{"formula": "gaseous HfCl4 in the saturated vapor over solid HfCl4", "case": "chain structure, space group P2/c, 2 formula units per primitive cell", "xc": "rev-vdW-DF2", "remark": "this method missed its lab check on differences between like compounds; melting and decomposition are ignored; this functional's sublimation energies depend on the pseudopotentials", "amount fraction at the temperature at which the equilibrium vapour pressure is 1 Torr": 1}
{"formula": "gaseous ZnCl2 in the saturated vapor over solid ZnCl2", "case": "framework structure, space group Pna21, 4 formula units per primitive cell", "xc": "PBE0-D4//rev-vdW-DF2", "remark": "the same calculation in rev-vdW-DF2 missed its lab check on differences between like compounds; melting and decomposition are ignored", "amount fraction at the temperature at which the equilibrium vapour pressure is 1 Torr": 0.99}
{"formula": "gaseous Mo2Cl10 in the saturated vapor over solid Mo2Cl10", "case": "molecular crystal, space group Pnma, 4 formula units per primitive cell", "xc": "r2SCAN+rVV10//rev-vdW-DF2", "remark": "the same calculation in rev-vdW-DF2 missed its lab check on differences between like compounds; melting and decomposition are ignored; the crystal's vibrations may need more k-points; the crystal's electronic state is unsure", "amount fraction at the temperature at which the equilibrium vapour pressure is 1 Torr": 8.1e-05}
{"formula": "gaseous Cu2(C14H25N2O)2 in the saturated vapor over solid Cu2(C14H25N2O)2 (C14H25N2O has SMILES COC(=NC1CCCCC1)[N-]C1CCCCC1)", "case": "molecular crystal, space group P21/c, 2 formula units per primitive cell", "xc": "r2SCAN-D4//rev-vdW-DF2", "remark": "the same calculation in rev-vdW-DF2 missed its lab check on differences between like compounds; melting and decomposition are ignored; this method overstates metal-organics' vapor pressures, on average over tenfold; a very soft mode may overstate the entropy and pressure", "amount fraction at the temperature at which the equilibrium vapour pressure is 1 Torr": 1}